Simulation summary

| Formula | Space group | Theory | Remark | Highest Γ-point phonon frequency [cm^-1] |
|---|---|---|---|---|
| trigonal Ga₆PAs₅ | P3m1, #156 | GFN1-xTB (tight binding) | without LO-TO splitting | 316 |